Computed values

formula  case  functional  remark  core-level Cl 2p3/2 binding-energy shift (relative to Cl bonded to Cl in gaseous Cl2) [eV]
fluorinated monoclinic HfO2(001), with 7.6 bridging F per nm²  Cl atom (bonded to Cl, and to Hf of the surface) of intact adsorbed Cl2, coverage 0.95 per nm²  HSE06 ΔSCF on r²SCAN+rVV10 geometries  not checked against measurements; one of several forms of this termination; the surface is metastable, as it has a lower form; less sure, as electrons probably drifted into a level that the hole pulls down  -0.76